scandium oxyiodide (ScOI), nanosheet by HISS => IP 6.71 eV
monoclinic beryllium diphosphide (BeP2) (P2_1/c), (0 0 1) facet, 3.4 Å film by HLE17 => IP 6.59 eV
orthorhombic Ge1 Mo1 Pt2 Si2(1 1 0) surface (Pmc2_1), 9.8 Å film by r2SCAN+D3(BJ)-ATM+SOC (remark: doubtful: it includes the strain energy of another functional's geometry) => γ_surf 2.13 J/m2
orthorhombic Cu2 Sr2 Zn1(1 0 0) surface (Immm), 4.2 Å film by HISS (remark: doubtful: it includes the strain energy of another functional's geometry) => γ_surf 0.57 J/m2
tetragonal Ba1 Ga2 Mg1 Zn1(1 0 0) surface (I-4m2), 4.5 Å film by r²SCAN => DOS within ~0.2 eV of EF 0.461 states/eV per atom
hexagonal Co2 Ga3 Rh1 Zr3(10-10) surface (P-62m), 12.0 Å film by PET-OMat-S (machine-learned potential) => γ_surf 1.89 J/m2
NbTaW7 (Fmm2) by MACE-MPA-0 (machine-learned potential) => formation energy -0.06 eV per atom
tetragonal Au2 Sn1 Sr1 Zn1 (I-4m2), neutral Sn on the Au site (SnAu), 25-atom cell by r2SCAN+SOC => DOS within ~0.4 eV of EF 0.398 states/eV per atom
cubic BaFeO3 by PBEsol+DMFT => largest local d moment surviving at long times in the paramagnet 3.807 Bohr magnetons, largest instantaneous d-shell moment m_inst 3.964 Bohr magnetons
orthorhombic As1 In5 P2 Sb2 (Imm2) by r²SCAN => a-axis length 4.386 Å, lattice parameter b 21.98 Å, unit-cell parameter c 6.182 Å, crystallographic density Dx 5.318 g/cc, average nearest-neighbor distance ⟨dNN⟩ 2.625 Å, closest atom–atom distance 2.555 Å
monoclinic Bi2 I2 S1 Te1 (Pm), nanosheet, 1 layer by r2SCAN+D3(BJ) => cleaving energy 0.21 J/m2
tetragonal niobium nitride (NbN) (I4_1md), (1 1 0) facet, 7.1 Å film by LAK (remark: doubtful: it includes the strain energy of another functional's geometry) => γ_surf 2.60 J/m2
Sr2Ag2In (P4/mbm), (101) surface, 9.4 Å film by r²SCAN => average nearest-neighbor distance ⟨dNN⟩ 2.961 Å, height difference between the highest and lowest nuclei in the film 8.876 Å, closest atom–atom distance 2.730 Å
NaGaO2 (Pna21), (010) surface, 7.2 Å film by r2SCAN+rVV10 => γ_surf 1.38 J/m2
orthorhombic Co5 Cu2 Ni1 (Pmm2) by r2SCAN+rVV10 => DOS within ~0.4 eV of EF 0.839 states/eV per atom, electron spin polarization in an energy window around EF -65.91 %, largest local magnetic moment (spin contribution) 1.957 Bohr magnetons
Al1 Cu1 Mn1 Pt1, (110)-oriented slab, about 11 Å thick, with Ga for the outermost Al by HSE06 => calculated band-gap energy 0.00 eV